Simulation summary

[DFT (PBEsol)] CdS3TeZn3 (Cm, no. 8), Bi_S center (site 3 of 3), 1 in 12: substitutional energy = 2.55 eV
[rVV10] Mg4STe3 (Pmm2, no. 25), V_Te^{0} center (site 1 of 2), 32-atom cell, from the pure elements: defect formation energy = 3.40 eV
[PBEsol+DMFT] Mn2Ga2Si, (0001) film, about 10 Å thick (on the ordered crystal's own axes): largest long-lived d-shell local moment in the paramagnetic state = 2.748 Bohr magnetons, maximum instantaneous local moment of a d shell = 3.087 Bohr magnetons
[HISS] Ba2Se3 (P-1): calculated electronic band gap = 2.41 eV
[hybrid DFT (HSE06)] Bi3SbSe6(010) surface (P2_1/m, no. 11), 6.1 Å film (remark: doubtful: the cells may differ in a second way, such as a distortion that only some of them made, so their differences needn't come from the stated change): calculated electronic band gap = 1.64 eV
[hybrid DFT (HSE06)] FrLuSe2, (11-20) film, about 8 Å thick (on the ordered crystal's own axes), with Cs for the outermost Fr: ionization potential (IP) = 4.73 eV
[optB88-vdW] Rh5Sc4Zr(110) surface (P4/mmm, no. 123), 6.8 Å film: N(E) within ~0.2 eV of E_F = 0.644 states/eV per atom
[EAM (force field)] Co2Fe3Ni6Pt (Pm, no. 6) (remark: doubtful: it relaxed to a cell whose proportions differ from the given one's by over 8%): shear sound speed (polycrystalline) = 2.429 km/s, Debye temperature from elastic wave velocities = 362.6 K
[SOGGA] CN2Na2 (C2/m, no. 12) (remark: doubtful: it includes the strain energy of another functional's geometry): formation enthalpy = -0.46 eV per atom
[DFT (PBEsol)] FeInMn2N (P4/mmm, no. 123) (remark: doubtful: it relaxed to a cell whose proportions differ from the given one's by over 8%): N(E) within ~0.4 eV of E_F = 0.933 states/eV per atom, spin polarization ratio near the Fermi energy = -8.88 %, maximum atom-resolved spin moment = 1.214 Bohr magnetons
[DFT (r2SCAN)] AlCoNb (I4mm, no. 107), Mn_Nb center, 1 in 9 (remark: doubtful: the cells may be in different spin or electronic states, so their differences needn't come from the stated change): cell parameter a = 2.890 Å, unit cell dimension c = 10.17 Å, average nearest-neighbor distance at the 14-coordinate dopant site = 2.853 Å, change in average atomic volume = -0.388 %
[hybrid DFT (HSE06)] Al2CaSe4(100) surface (I422, no. 97), 11.2 Å film: ionization potential (IP) = 6.77 eV
[HSE06+BSE] C3GaGe2NSi (Pm, no. 6): n(589 nm) with excitonic effects = 2.768
[DFT (PBEsol)] AlMgRh2(110) surface (P4/mmm, no. 123), 8.5 Å film: calculated electronic band gap = 0.00 eV
[mTASK] Al5P2Sb3 (I-4m2, no. 119), O_P center, 1 in 10: net spin magnetic moment per cell = 0.998 Bohr magnetons
[OFR2] CrN2Ti (P-3m1, no. 164) (remark: not the ground state): N(E) within ~0.4 eV of E_F = 0.431 states/eV per atom, spin polarization ratio near the Fermi energy = 25.08 %, maximum atom-resolved spin moment = 2.773 Bohr magnetons
[DFT (r2SCAN)] AlCoLa (P2_1/c, no. 14): volume = 21.1 Å³ per atom
[r2SCAN+D4] BrILi2 (I-42d, no. 122) (remark: doubtful: it includes the strain energy of another functional's geometry): formation enthalpy = -1.71 eV per atom
[hybrid DFT (HSE06)] C2SSc4Se (P-6m2, no. 187), Si_C center, 1 in 8: substitutional energy = 1.81 eV
[DFT (PBEsol)] Mo5NbTaTi (Fmm2, no. 42): calculated electronic band gap = 0.00 eV
[HISS] O4TiV(010) surface (P2_1/m, no. 11), 11.0 Å film: calculated electronic band gap = 2.99 eV
[DFT (LDA)] Heusler Co2GaMn (Fm-3m, no. 225), Hf_Mn center, 12.5% Hf: N(E) within ~0.4 eV of E_F = 0.707 states/eV per atom, spin polarization ratio near the Fermi energy = 54.10 %, net spin magnetic moment per cell = 29.45 Bohr magnetons, maximum atom-resolved spin moment = 2.674 Bohr magnetons
[DFT (PBEsol)] CuMgSb (Pnma, no. 62): N(E) within ~0.4 eV of E_F = 0.150 states/eV per atom
[DFT (LDA)] AgF6K (R-3m, no. 166), Cd_Ag center, 1 in 4: net spin magnetic moment per cell = 3 Bohr magnetons, maximum atom-resolved spin moment = 0.386 Bohr magnetons